Computed values

HSE06 predicts that S_{i} in tetragonal Ga2TeS2 [I41md] has a transition level above valence band (+2/+1) of 0.06 eV, a transition level below conduction band (+2/+1) of 2.95 eV, a transition level above valence band (+1/0) of 0.36 eV, a transition level below conduction band (+1/0) of 2.66 eV, a transition level above valence band (0/-2) of 2.57 eV and a transition level below conduction band (0/-2) of 0.44 eV.

r2SCAN predicts that the (110) surface of Y3VO7 [C2221] (ending in O over 2 O and, on the other side, ending in O over O and O) has a mean surface energy of 0.93 J/m², a filled surface states above valence top of 0.42 eV and a mean tensile surface stress averaged over directions of 1.4 N/m.